* beta-Ga₂O₃, Gaᵢ–Al(Ga), defect charge +3, Ga site with CN = 4, host d(Ga–O) = 1.84–1.87 Å: DFT (r2SCAN) (remark: such values missed their lab check) initial-state O 1s binding-energy shift from the perfect crystal (one atom 1.3 Å from the defect's centre) 1.53 eV, initial-state O 1s binding-energy shift from the perfect crystal (mean over 2 atoms 1.9 Å from the defect's centre) 0.52 eV, initial-state O 1s binding-energy shift from the perfect crystal (one atom 2.2 Å from the defect's centre) 1.19 eV, initial-state O 1s binding-energy shift from the perfect crystal (one atom 3.0 Å from the defect's centre, the lower in value of 2 sorts there) 2.07 eV, initial-state O 1s binding-energy shift from the perfect crystal (one atom 3.0 Å from the defect's centre, the higher in value of 2 sorts there) 2.13 eV, initial-state O 1s binding-energy shift from the perfect crystal (mean over 2 atoms 3.1 Å from the defect's centre) 1.44 eV
* α-quartz SiO2 in P3221, Y on Si's site, net spin 2 μB at charge +1 and 1 μB at charge 0: DD-r2SCAN + one-dimensional multiphonon theory with HSE06 coupling (remark: it has rearranged away from the named sites; the same atoms are lower as another defect; from an extrapolated curve; other routes probably dominate; such values missed their lab check badly, and real capture can be far faster) direct multiphonon capture cross-section at 300 K (hole capture at charge 0) 1e-17 cm²
* Pca2_1 HfO₂ (001) slab in vacuum (8 cation layers), polar axis along c, 2 H₂O adsorbed on each surface and 1 H⁺ transferred from the positive to the negative surface per 26 Å² cell: r2SCAN+rVV10 (remark: not checked against measurements) mean cation Bader charge in cation layer 1 (counted from the polarization's positive face) 2.66 e, mean cation Bader charge in cation layer 2 (counted from the polarization's positive face) 2.66 e, mean cation Bader charge in cation layer 3 (counted from the polarization's positive face) 2.66 e, mean cation Bader charge in cation layer 4 (counted from the polarization's positive face) 2.66 e, mean cation Bader charge in cation layer 5 (counted from the polarization's positive face) 2.66 e, mean cation Bader charge in cation layer 6 (counted from the polarization's positive face) 2.66 e
* scandium-doped AlN, hexagonal BN-like polymorph with planarity enforced, 16.7% cation-site doping, in-plane lattice fixed to that of wurtzite (0001) at -1% biaxial strain, one Al₄₀Sc₈N₄₈ special quasirandom structure: DFT-PBEsol (remark: not checked against measurements) lattice constant a 3.155 Å, lattice constant c 4.482 Å
* gaseous AlBrI, name: bromoiodoaluminium: ωB97X-D3(BJ) harmonic wavenumber (mode 1 of 3 in ascending order) 84 cm-1, harmonic wavenumber (mode 2 of 3 in ascending order) 327 cm-1, harmonic wavenumber (mode 3 of 3 in ascending order) 456 cm-1
* V–Kr pair (neutral atoms, isolated), head-on impact, CM-frame energies, lowest electronic state obtained: scalar-relativistic Hartree-Fock (remark: not checked against measurements) distance of closest approach (at 1000 eV) 0.559 Å, distance of closest approach (at 3000 eV) 0.3875 Å
* polar orthorhombic ZrO₂ (space group Pca2_1) with 6.25% of the cations replaced by La and 6.25% by Nb, biaxially strained (+2%) (001) film, one Zr₂₈La₂Nb₂O₆₄ special quasi-random supercell, monodomain state, direction 1 the long axis and direction 3 the polar axis, with P measured from fluorite: r2SCAN+rVV10 (remark: not checked against measurements) piezoelectric constant d33,f of a clamped film (along its normal) -8.43 pm/V
* a-Al₂O₃ with a surface OH coverage of 7.2 per nm², reaction AcOH → OAc* + H* (by O-H scission; AcOH = acetic acid), in-plane cell area 1.11 nm²: r2SCAN+rVV10 (remark: this method missed its lab check on barriers; one patch of a glass that a learned potential made; the slab has a lower form) transition-state energy (relative to the separated reactants) -1.16 eV
* Cl solute at the bcc Mo Σ5 (001) twist grain boundary, area per solute atom of 0.99 nm²: RPBE (remark: the same calculation in r2SCAN missed its lab check) segregation energy from a substitutional site in bulk Mo (negative if bound) (most stable site) -1.79 eV
* gaseous TiH2Cl2, name: dichlorodihydridotitanium: binary-encounter-Bethe (BEB) theory on Hartree-Fock orbitals with an ωB97M-V threshold (remark: not checked against measurements; Hartree-Fock's electronic state may differ from DFT's) total electron-impact ionization cross section at 100 eV 9.67 Å², total electron-impact ionization cross section at 200 eV 7.61 Å², total electron-impact ionization cross section at 500 eV 4.44 Å², total electron-impact ionization cross section at 1000 eV 2.69 Å²
* FeSi-type RuSi in P213, P on Si's site, with the pure elements as reservoirs: r2SCAN with HSE06 band edges (remark: an unsure finite-size correction; not checked against measurements) formation energy with Fermi level in mid gap 0.44 eV, most stable charge with Fermi level in mid gap 1 e
* gas-phase fragmentation of BCl(NH₃)⁺ to Cl⁺ and neutral B(NH₃): ωB97M-V//ωB97X-D3(BJ) (remark: not checked against measurements) dissociation energy at 0 K 11.36 eV